First-principles data

Formula	System	Functional	Remark	Mean bond length in cation layer 1 (counted from the face with the higher vacuum level) [Å]	Mean bond length in cation layer 2 (counted from the face with the higher vacuum level) [Å]	Mean bond length in cation layer 3 (counted from the face with the higher vacuum level) [Å]	Mean bond length in cation layer 4 (counted from the face with the higher vacuum level) [Å]	Mean bond length in cation layer 5 (counted from the face with the higher vacuum level) [Å]	Mean bond length in cation layer 6 (counted from the face with the higher vacuum level) [Å]
free-standing (100) slab of monoclinic (P21/c) HfO₂ with 6 cation layers	with 1 × (O added as a peroxide) on each face per 27 Å² cell	r2SCAN+rVV10	not checked against measurements	2.095	2.121	2.126	2.125	2.121	2.114